DFT results

According to transition-state theory on optB88-vdW//r²SCAN+rVV10, HfCl4 adsorbed on a full inhibitor layer of acetic acid (bound by AcOH + OH* → C2H3O2* + H2O; 0.7 per nm²) on methylated a-SiO2 (SiOCH model) with 2.8 Si-CH3 and 1.4 OH per nm² (1.45 nm² surface unit cell) (remark: not checked against measurements; one patch of a glass that a learned potential made; the slab may have a lower form; with estimated vibrations) has an Arrhenius Ea for molecular desorption at 250 °C of 1.09 eV, a base-10 logarithm of the rate constant for desorption of the intact molecule in s⁻¹ at 150 °C of 4.1, a base-10 logarithm of the rate constant for desorption of the intact molecule in s⁻¹ at 250 °C of 6.6 and a base-10 logarithm of the rate constant for desorption of the intact molecule in s⁻¹ at 350 °C of 8.3.
According to transition-state theory on rev-vdW-DF2//r²SCAN+rVV10, (2,4-dimethylpentadienyl)(ethylcyclopentadienyl)ruthenium adsorbed on NH2/NH-terminated amorphous Si3N4 (4.3 NH2/nm², 4.3 NH/nm²) (1.16 nm² surface unit cell) (remark: not checked against measurements; one patch of a glass that a learned potential made; the slab has a lower form) has an Arrhenius Ea for molecular desorption at 250 °C of 0.72 eV, a base-10 logarithm of the rate constant for desorption of the intact molecule in s⁻¹ at 150 °C of 9.5, a base-10 logarithm of the rate constant for desorption of the intact molecule in s⁻¹ at 250 °C of 11.2, a base-10 logarithm of the rate constant for desorption of the intact molecule in s⁻¹ at 350 °C of 12.3 and a base-10 logarithm of the rate constant for desorption of the intact molecule in s⁻¹ at 450 °C of 13.0.